First-principles data

## L21 AlPd2Sc (110) surface, film thickness 4.5 Å
mBEEF results
remark: doubtful: it includes the strain energy of another functional's geometry
surface energy σ: 1.24 J m⁻²

## Bi3SbTe2 (010) surface in C2/c, film thickness 7.0 Å
vdW-DF-cx results
remark: doubtful: it includes the strain energy of another functional's geometry
surface energy σ: 0.53 J m⁻²

## Cu2Ac2O5 (110) surface in C2/m, film thickness 7.8 Å
SG4 results
remark: doubtful: it includes the strain energy of another functional's geometry
surface energy σ: 0.92 J m⁻²

## Ni8Ti (100) surface in I4/mmm, film thickness 11.1 Å
MEAM (force field) results
surface energy σ: 2.26 J m⁻²

## Ni2Co6Fe (110) surface in Immm, film thickness 9.3 Å
DFT-LDA results
remark: doubtful: it includes the strain energy of another functional's geometry
surface energy σ: 3.48 J m⁻²

## Sc5Si2Te2 (110) surface in Cmce, film thickness 12.9 Å
r²SCAN+SOC results
remark: doubtful: it includes the strain energy of another functional's geometry
surface energy σ: 1.32 J m⁻²

## Ir7Rh3 in C2/m, (100) surface, 13.5 Å film
DFT (PBEsol) results
surface energy σ: 3.13 J m⁻²

## europium dicarbide (EuC2) in I4/mmm, (100) slab, film thickness 9.5 Å
r2SCAN meta-GGA results
surface energy σ: 1.07 J m⁻²

## Cd2NaKSb2 (11-20) surface in P-3m1, film thickness 9.6 Å
PET-OMAD-S (machine-learned potential) results
surface energy σ: 0.30 J m⁻²

## Rb4CsBr5 (110) surface in I4/mmm, film thickness 6.9 Å
DFT (PBEsol) results
surface energy σ: 0.10 J m⁻²

## AgAuCa6 (100) surface in I4/mmm, film thickness 5.2 Å
DFT (PBEsol) results
surface energy σ: 0.56 J m⁻²

## Ta2Nb2Mn in I4/mmm, (101) surface, 12.4 Å film
PET-OMat-S (machine-learned potential) results
surface energy σ: 2.50 J m⁻²

## Al4Mo (001) surface in I4/m, film thickness 10.5 Å
HISS results
remark: doubtful: it includes the strain energy of another functional's geometry
surface energy σ: 2.01 J m⁻²

## AgNiSe3 (010) surface in C2/m, film thickness 11.6 Å
r2SCAN meta-GGA results
surface energy σ: 0.79 J m⁻²

## ZrSi2 in Cmcm, (100) surface, 7.3 Å film
SCAN+rVV10 results
remark: doubtful: it includes the strain energy of another functional's geometry
surface energy σ: 2.21 J m⁻²

## ZnRh2Y2 (010) surface in C2/c, film thickness 5.3 Å
WC results
remark: doubtful: it includes the strain energy of another functional's geometry
surface energy σ: 1.63 J m⁻²

## IrPTe (001) surface in Pbca, film thickness 6.1 Å
DFT-LDA results
remark: doubtful: it includes the strain energy of another functional's geometry
surface energy σ: 0.98 J m⁻²

## Sc8Y (110) surface in I4/mmm, film thickness 13.8 Å
r2SCAN meta-GGA results
surface energy σ: 1.24 J m⁻²

## Ga2Rh2Y (100) surface in P4/nmm, film thickness 4.2 Å
r²SCAN+SOC results
remark: doubtful: it includes the strain energy of another functional's geometry
surface energy σ: 1.44 J m⁻²

## Ag3Zr4 (100) surface in I4/mmm, film thickness 5.0 Å
DFT (PBEsol) results
surface energy σ: 1.81 J m⁻²

## SnNaF2Cl (110) surface in P21/m, film thickness 10.0 Å
DFT (PBEsol) results
surface energy σ: 0.27 J m⁻²

## NbTa2HfN4 (11-20) surface in P3m1, film thickness 4.5 Å
PET-OMat-S (machine-learned potential) results
surface energy σ: 2.11 J m⁻²

## CeYbSe3 (110) surface in Cmcm, film thickness 15.2 Å
PET-OMat-S (machine-learned potential) results
surface energy σ: 0.68 J m⁻²

## HgRb2GeSe4 (100) surface in I-4, film thickness 15.5 Å
DFT-LDA results
remark: doubtful: it includes the strain energy of another functional's geometry
surface energy σ: 0.24 J m⁻²